[DFT (LDA)] ZrNi5B2 (Immm), (100) surface, 6.7 Å film: work function Φ = 4.5 eV
[HISS+SOC] CdZn2STe2 (No. 44), (100)-oriented surface, thickness t = 12.6 Å: calculated lowest direct bandgap = 2.411 eV
[MACE-MPA-0 (machine-learned potential)] Hf2ZnC (P21/m), neutral Hf interstitial, 32-atom cell, from the pure elements: formation energy E_f = 2.2 eV
[DFT-HSE06] Cd2Hg3STe4 (Cm), neutral Cd vacancy (next to 3 S and 1 Te), 30-atom cell, from the pure elements (remark: doubtful): formation energy E_f = 3.2 eV
[DFT-r2SCAN] Ag3Al5 (No. 10), neutral point defect V_Ag (next to 6 Ag and 6 Al), cell size N_atoms = 32: electronic DOS in a window of about ±0.4 eV centered on the Fermi energy = 0.295 states/eV per atom
[DFT-PBEsol] TaRhNi4 (No. 216), neutral point defect Rh_Ni, vs. pure elements, 24 atoms/cell: formation energy E_f = 0.5 eV
[HSE06+D3] Hf3S3Se2Te (R3), sheet, 1 layer: energy of cleavage = 0.2 J/m²
[AM05] Co3Cu (No. 166) (remark: doubtful: it includes the strain energy of another functional's geometry): E_f = 0.1 eV per atom
[BEEF-vdW] Bi3Te2Se2 (No. 12): electronic DOS in a window of about ±0.2 eV centered on the Fermi energy = 0.380 states/eV per atom
[rVV10] NbW3S2Se6 (No. 44): electronic DOS in a window of about ±0.4 eV centered on the Fermi energy = 0.378 states/eV per atom
[DFT-PBEsol] Sr2ZnGa3Al4 (No. 115): electronic DOS in a window of about ±0.4 eV centered on the Fermi energy = 0.255 states/eV per atom
[DFT (LDA)] molybdenum mononitride (No. 156), point defect H_N, 1 out of 18: electronic DOS in a window of about ±0.4 eV centered on the Fermi energy = 0.489 states/eV per atom
[DFT-HSE06] AgInSn (No. 216), (110)-oriented surface, thickness t = 7.0 Å: calculated bandgap energy = 0.0 eV
[DFT-r2SCAN] Pt4AgTe8 (No. 119), point defect Cl_Te (4-fold site), 1 out of 16: unit cell dimension a = 8.032 Å, lattice parameter c = 11.32 Å, ⟨dNN⟩ (dopant site, 4-fold coordination) = 2.851 Å, per-atom volume change ΔV/V0 = -0.427 %
[DFT-HSE06] InAl4N2P3 (R3m): E_f = -0.6 eV per atom
[DFT-PBEsol] wolframite InTaO4 (P2/c), Pt substituting for Ta, 12.5% Pt: calculated widest band gap in the vicinity of the Fermi level = 2.123 eV, calculated HOMO-LUMO energy gap ΔEHL = 0.156 eV